Compound; Space group; System; Functional; Result
strontium calcium iridium oxide SrCaIr₂O₆; C2/m; -; HSE; "density of states within about 0.4 eV of the Fermi energy 0.109 states/eV per atom; spin polarization near the Fermi level -93.84 %; highest spin moment of any atom 0.565 μ_B"
Si₅S₆; C2/m; +1.6% strain along [100], no Poisson relaxation; r²SCAN; "density of states within about 0.4 eV of the Fermi energy 0.283 states/eV per atom; energy relative to the unstrained structure 0.880 meV/atom; tension-positive uniaxial stress 1.014 GPa"
iron cobalt palladium boride Fe₄Co₃PdB₄; Amm2; under +3.6% shear between [100] and [010]; BEEF-vdW; "density of states within about 0.4 eV of the Fermi energy 0.844 states/eV per atom; spin polarization near the Fermi level -37.02 %; highest spin moment of any atom 1.993 μ_B"
Zr3GeP; P1; Cm order with 38% unlike pairs; HSE; density of states within about 0.4 eV of the Fermi energy 0.450 states/eV per atom